First-principles data

1. (V_O + H) complex near the interface of a Hf0.5Zr0.5O2/SiO2 stack on a Si(001) substrate, 0.1 Å into the amorphous SiO2 from interface 2, the first interface of SiO2 with Hf0.5Zr0.5O2: TASK (remark: one site in one model; shallow levels aren't counted) stable charge across the gap of Si 1 e
2. regular Si-Si bond near the SiO2/Si(001) interface with an O atom added, 0.2 Å into the amorphous SiO2 from interface 2: DFT (r2SCAN) (remark: one site in one model; shallow levels aren't counted) stable charge across the gap of Si 0.00 e